{"formula": "Bi12InIr4", "sg": "Im-3", "xc": "r2SCAN+rVV10", "remark": "metallic, and in good metals electrons carry most of the heat", "bulk over shear modulus": 2.04, "longitudinal sound speed [km/s]": 3.47, "transverse sound speed [km/s]": 1.89, "mean sound speed [km/s]": 2.10, "Debye temperature [K]": 209, "minimum lattice thermal conductivity [W/(m K)]": 0.45}
{"formula": "BiZrHfAs", "sg": "P-6m2", "xc": "r2SCAN", "remark": "metallic, and in good metals electrons carry most of the heat", "bulk over shear modulus": 1.83, "longitudinal sound speed [km/s]": 4.34, "transverse sound speed [km/s]": 2.44, "mean sound speed [km/s]": 2.71, "Debye temperature [K]": 285, "minimum lattice thermal conductivity [W/(m K)]": 0.64}
{"formula": "In4PtRh", "sg": "P4/mmm", "xc": "r2SCAN", "remark": "metallic, and in good metals electrons carry most of the heat", "bulk over shear modulus": 3.43, "longitudinal sound speed [km/s]": 3.91, "transverse sound speed [km/s]": 1.79, "mean sound speed [km/s]": 2.02, "Debye temperature [K]": 216, "minimum lattice thermal conductivity [W/(m K)]": 0.54}
{"formula": "Ir2Co", "sg": "Immm", "xc": "r2SCAN", "remark": "metallic, and in good metals electrons carry most of the heat", "bulk over shear modulus": 1.78, "longitudinal sound speed [km/s]": 5.31, "transverse sound speed [km/s]": 3.01, "mean sound speed [km/s]": 3.35, "Debye temperature [K]": 422, "minimum lattice thermal conductivity [W/(m K)]": 1.1}